First-principles data

SrZn(SeO3)2 (space group P21/c) by DFT (r2SCAN) => bulk modulus 32 GPa
CsGdAuTe3 (space group Cmcm) by r2SCAN+rVV10 => volume 35.1 Å³/atom
Ni6Nd3Si2 (space group #229) by DFT (r2SCAN) => volume 16.0 Å³/atom
Tl3PaPo4 (space group #65) by r2SCAN+rVV10 => nearest neighbours (Pa–Po) 3.02 Å, nearest neighbours (Tl–Po) 3.36 Å
Bi2Ca4O (space group #11) by r2SCAN+rVV10 => distance to the next valence band 0.07 eV
SnMg2Sc (space group #123) by DFT (r2SCAN) => reflectance (450 nm) 55 %, reflectance (550 nm) 52 %, reflectance (633 nm) 50 %, reflectance (650 nm) 50 %
Cs2PaNpS4 (space group P2/m) by r2SCAN+rVV10 => states at Fermi level with spin-orbit coupling 0.40 per eV per atom
ZnRh2W (space group #123) by DFT (r2SCAN) => resistivity times mean free path along worst axis 9.55 ×10⁻¹⁶ Ω m²
Rh4NbTi5 (space group #123) by DFT (r2SCAN) => interband ε2 (3 eV) 20, interband ε2 (5 eV) 12
IrMoO6 (space group P21/c) by DFT (r2SCAN) => field gradient Vzz (Mo) -0.65 ×10²¹ V/m², field gradient's asymmetry (Mo) 0.49, quadrupole coupling size (Mo) 0.347 MHz, highest NQR line (Mo) 0.100 MHz
Al2Cu2Pd2ZrHf (space group #115) by DFT (r2SCAN) => states at the Fermi level 0.36 per eV per atom
Y8PtGe3Te4 (space group R-3m) by r2SCAN+rVV10 => field gradient Vzz (Ge) 1.42 ×10²¹ V/m², field gradient's asymmetry (Ge) 0.93, quadrupole coupling size (Ge) 6.72 MHz, highest NQR line (Ge) 1.04 MHz
IrMoNbHf (space group #216) by DFT (r2SCAN) => permittivity at 633 nm (ε1) 12, permittivity at 633 nm (ε2) 31
BiInTi4N2 (space group #187) by DFT (r2SCAN) => states at Fermi level with spin-orbit coupling 0.63 per eV per atom
Ni9Mg2Sc (space group #166) by DFT (r2SCAN) => volume 12.6 Å³/atom
FrVP2O8 (space group #12) by r2SCAN+U => mean Bader basin volume (Fr) 41.1 Å³, mean Bader basin volume (V) 6.1 Å³, mean Bader basin volume (P) 2.9 Å³, mean Bader basin volume (O) 15.9 Å³
La2MgHfO6 (space group P21/c) by DFT (r2SCAN) => quadrupole coupling size (Mg) 0.764 MHz, highest NQR line (Mg) 0.207 MHz, field gradient Vzz (Hf) -4.18 ×10²¹ V/m², field gradient's asymmetry (Hf) 0.92, quadrupole coupling size (Hf) 341 MHz, highest NQR line (Hf) 66.4 MHz
Au3Co4YO12 (space group #204) by r2SCAN+U => distance to the next valence band 0.27 eV
InHf5S8 (space group C2/m) by DFT (r2SCAN) => electrons per atom (filled shells, In 5s) 1.8, band centre from the Fermi level (filled shells, In 5s) -4.42 eV, electrons per atom (filled shells, In 5p) 0.9, electrons per atom (filled shells, Hf 5d) 2.9, electrons per atom (filled shells, S 3p) 4.6, band centre from the Fermi level (filled shells, S 3p) -4.64 eV
MoW3Te2Se6 (space group #187) by r2SCAN+rVV10 => calculated least direct gap with spin-orbit coupling 0.39 eV
Fe2Rb8O7 (space group #14) by r2SCAN+U => electron mass (at 5° from the normal to the ab plane) 0.48 m_e, electron mass (at 5° from a) 0.50 m_e, electron mass (along b) 0.53 m_e
GaScO3 (space group #194) by DFT (r2SCAN) => shear modulus 92.9 GPa, Young's modulus 242 GPa, Poisson ratio 0.30, density 4.91 g/cm³, hydrostatic bulk modulus 203 GPa, universal anisotropy index 0.16
SnBa5Te6 (space group #12) by r2SCAN+rVV10 => bulk modulus 34 GPa
Ga3Ru2Mg3 (space group #189), 99Ru Mössbauer spectroscopy by DFT (r2SCAN) => isomer shift against Ru metal (Ru) -0.53 mm/s, quadrupole coupling (Ru) -0.28 mm/s, field gradient Vzz (Ru) -3.58 ×10²¹ V/m², field gradient's asymmetry (Ru) 0.00
Ir2Y6Te3Se (space group #12) by r2SCAN+rVV10 => reflectance (450 nm) 39 %, reflectance (550 nm) 33 %, reflectance (633 nm) 28 %, reflectance (650 nm) 28 %
IrNiSc3 (space group #59) by DFT (r2SCAN) => nearest neighbours (Ni–Ir) 2.45 Å, nearest neighbours (Sc–Ni) 2.60 Å
NaRbTe5 (space group #8) by r2SCAN+rVV10 => nearest neighbours (Te–Te) 2.79 Å, nearest neighbours (Na–Te) 3.34 Å, nearest neighbours (Rb–Te) 3.58 Å
IrKP (space group #129) by r2SCAN+rVV10 => reflectance (450 nm) 34 %, reflectance (550 nm) 23 %, reflectance (633 nm) 21 %, reflectance (650 nm) 22 %
piemontite (Ca2MnAl2Si3O13H) by hybrid DFT (HSE06) => sizes of the largest moments within atomic spheres (Mn) 3.30 μB
Zn4Au2Pt (space group #65) by DFT (r2SCAN) => unscreened plasma energy of free electrons 6.71 eV, least unscreened plasma energy over polarisations 6.60 eV, lowest plasmon 12.09 eV, plasmonic quality −ε1/ε2 at 633 nm 1.2, sunlight absorbed by an opaque piece 25 %, daylight through a 10 nm film 35 %
CuHoPbSe3 (space group #62) by DFT (r2SCAN) => mean Bader basin volume (Pb) 24.8 Å³, mean Bader basin volume (Ho) 15.7 Å³, mean Bader basin volume (Cu) 14.1 Å³, mean Bader basin volume (Se) 30.0 Å³
GaNb14Ta (space group #123) by DFT (r2SCAN) => resistivity times mean free path along worst axis 7.29 ×10⁻¹⁶ Ω m²